{"compound": "a single Al adatom at an A step (with a square microfacet), with Ge in every second site of its edge, of Al(111)", "method": "RPBE", "remark": "the same calculation in r2SCAN+rVV10 missed its lab check on barriers; the adatom is metastable, as it's lower once it enters or rearranges the surface; the added element's arrangement is assumed", "hopping barrier on the upper terrace [eV]": 0.043, "hopping barrier along the step's foot [eV]": 0.362, "barrier for descending the step by a hop, from its upper edge [eV]": 0.381, "Ehrlich-Schwoebel barrier by a hop (descent saddle less terrace saddle) [eV]": 0.338, "barrier for descending the step by exchange, from its upper edge [eV]": 0.125, "Ehrlich-Schwoebel barrier by exchange (descent saddle less terrace saddle) [eV]": 0.082}
{"compound": "single Co adatom at a triangular-microfacet step edge (B step) on the (111) face of Rh", "method": "RPBE", "remark": "the same calculation in r2SCAN+rVV10 missed its lab check on barriers", "hopping barrier on the upper terrace [eV]": 0.191, "hopping barrier along the step's foot [eV]": 0.347, "barrier for descending the step by a hop, from its upper edge [eV]": 0.489, "Ehrlich-Schwoebel barrier by a hop (descent saddle less terrace saddle) [eV]": 0.370, "barrier for descending the step by exchange, from its upper edge [eV]": 0.350, "Ehrlich-Schwoebel barrier by exchange (descent saddle less terrace saddle) [eV]": 0.230}
{"compound": "single adsorbed Ru atom at a B step on Ru(0001) with a triangular microfacet and an ordered Ag in every third edge site", "method": "DFT (PBEsol)", "remark": "the same calculation in r2SCAN+rVV10 missed its lab check on barriers; the adatom is metastable, as it's lower once it enters or rearranges the surface; functionals disagree on its spin; the added element's arrangement is assumed", "hopping barrier on the upper terrace [eV]": 0.847, "hopping barrier along the step's foot [eV]": 1.114, "barrier for descending the step by a hop, from its upper edge [eV]": 1.043, "Ehrlich-Schwoebel barrier by a hop (descent saddle less terrace saddle) [eV]": 0.383, "barrier for descending the step by exchange, from its upper edge [eV]": 0.633, "Ehrlich-Schwoebel barrier by exchange (descent saddle less terrace saddle) [eV]": -0.028}
{"compound": "single Cu adatom at a close-packed step on Cu(100) with Ge in every other edge site", "method": "DFT (PBEsol)", "remark": "the same calculation in r2SCAN+rVV10 missed its lab check on barriers; the added element's arrangement is assumed", "hopping barrier on the upper terrace [eV]": 0.638, "hopping barrier along the step's foot [eV]": 0.381, "barrier for descending the step by a hop, from its upper edge [eV]": 0.782, "Ehrlich-Schwoebel barrier by a hop (descent saddle less terrace saddle) [eV]": 0.226, "barrier for descending the step by exchange, from its upper edge [eV]": 0.328, "Ehrlich-Schwoebel barrier by exchange (descent saddle less terrace saddle) [eV]": -0.228}